| Formula | Symmetry | Case | Theory | Result |
|---|---|---|---|---|
| FeSe | - | sheet, -2% biaxial strain in its plane | PET-OMAD-S (machine-learned potential) | lowest optical phonon at the zone centre (negative if imaginary) 141.2 cm⁻¹ |
| orthorhombic C3MoSi2 | Imm2 | [100] axis strained uniaxially by -0.75% | LDA | calculated band gap 0.00 eV |
| InAlSbAs | R3m | - | PBE | energy of formation -0.18 eV per atom |
| monoclinic Ge2Sb2Te5 | Cm | +2% isotropic strain within the (001) plane | PBE | mean in-plane stress, positive in tension 1.444 GPa |
| orthorhombic F4MoN2Ti | Amm2 | - | PBE+D3(BJ) | density 3.436 g/cm³; mean distance to the nearest neighbour 1.789 Å; lattice constant a 5.936 Å; lattice constant b 8.056 Å; lattice constant c 5.010 Å; mean distance from the Ti site to its 4 nearest neighbours 1.836 Å |
| trigonal ordered WSe1.5Te0.5 | P3m1 | - | PBE+D3(BJ) | mean electron mass 0.45 electron masses |
| tetragonal ordered Ge0.5Si2.5N4 | I-4 | +1.6% isotropic strain within the (001) plane | HSE06@PBE | calculated band gap 4.94 eV |
| BiSb3Se2Te4 | R3m | +1% biaxial strain in the (0001) plane | PBE+D3(BJ) | lattice constant a 4.260 Å; lattice constant c 58.00 Å; density 6.791 g/cm³; mean distance to the nearest neighbour 2.994 Å; shortest distance from Bi to its first shell of neighbours 3.042 Å; longest distance from Bi to its first shell of neighbours 3.093 Å |
| HfVO4 | P21 | +3% biaxial strain in the (010) plane, other dimensions held | PET-OMat-S (machine-learned potential) | energy relative to the unstrained cell 25.17 meV/atom; mean in-plane stress, positive in tension 10.74 GPa |
| hexagonal CdPbSSe | P6_3mc | [0001] axis strained uniaxially by -2.25% | PBE | lattice constant a 4.206 Å; lattice constant c 15.31 Å; density 6.098 g/cm³; mean distance to the nearest neighbour 2.687 Å; shortest distance from Cd to its first shell of neighbours 2.593 Å; longest distance from Cd to its first shell of neighbours 2.682 Å |
| monoclinic ordered W0.75Mo0.25Te2 | Pm | [001] axis strained uniaxially by +2.25% | PBE+D3(BJ) | volume 25.0 Å³ per atom |
| monoclinic ordered Ga1.5Al0.5O3 | Cm | - | RPBE+D3 | hole mass (harmonic mean over directions) 3.429 m_e |